Simulation summary

DFT-LDA predicts that SnGa2Au5La (P4/mmm, tetragonal) has an electronic DOS in a window of about ±0.4 eV centered on the Fermi energy of 0.397 states/eV per atom. DFT (r2SCAN) predicts that a neutral Pt vacancy (next to 11 Pt and 1 Sb) in Pt8Sb (I4/mmm) (27-atom cell) has an electronic DOS in a window of about ±0.4 eV centered on the Fermi energy of 0.916 states/eV per atom. hybrid DFT (HSE06) gives a neutral missing Ru atom in Ga3Rh2Ru (P-3m1, trigonal) (36 atoms/cell) an electronic DOS in a window of about ±0.4 eV centered on the Fermi energy of 0.186 states/eV per atom. HLE17 predicts that Zr substituting for V (site 1 of 2) in V5MoSi2 (P-4m2) (1 in 20) has an electronic DOS in a window of about ±0.4 eV centered on the Fermi energy of 1.183 states/eV per atom. PBEsol+SOC gives AlB2 (P6/mmm, hexagonal) an electronic DOS in a window of about ±0.4 eV centered on the Fermi energy of 0.125 states/eV per atom. DFT (PBEsol) gives a substitutional Ni impurity at the Au site in Zn2AuLaGe (I4mm, tetragonal) (1 out of 5) an electronic DOS in a window of about ±0.4 eV centered on the Fermi energy of 0.413 states/eV per atom. DFT (PBEsol) predicts that a neutral missing As atom (site 1 of 3) in Nb4Ta2As3P3 (Imm2, orthorhombic) (48 atoms/cell) has an electronic DOS in a window of about ±0.4 eV centered on the Fermi energy of 0.316 states/eV per atom. DFT (r2SCAN) predicts that a neutral Cr vacancy (site 1 of 3) in Ta3VCr7Al (P3m1) (36-atom cell) has an electronic DOS in a window of about ±0.4 eV centered on the Fermi energy of 0.783 states/eV per atom. r2SCAN+D3(BJ) predicts that In3Zn8La3 (C2/m, monoclinic) has an electronic DOS in a window of about ±0.4 eV centered on the Fermi energy of 0.479 states/eV per atom. MS-B86bl predicts that Ti2ZrHfN4 (R-3m, rhombohedral) has an electronic DOS in a window of about ±0.4 eV centered on the Fermi energy of 0.375 states/eV per atom. DFT (PBEsol) predicts that a neutral Sr-on-Pt antisite (4-fold site) in PdPt3Sr2Si4 (P-4m2, tetragonal) (30 atoms/cell) has an electronic DOS in a window of about ±0.4 eV centered on the Fermi energy of 0.442 states/eV per atom. HSEsol predicts that Nb7TaN5 (Amm2, orthorhombic) has an electronic DOS in a window of about ±0.4 eV centered on the Fermi energy of 0.419 states/eV per atom.